Simulation summary

monoclinic Ta17CrN9 (space group No. 8), element: N, hole: whole by r2SCAN, with a whole hole (remark: may be 1 to 2 eV off in a magnet with no gap) -> position of the first maximum in the first derivative of the full-core-hole N K-edge XAS spectrum 398.4 eV, N K-edge first-peak energy with a full core hole 402.5 eV, N K-edge XANES main peak position with a full core hole 402.5 eV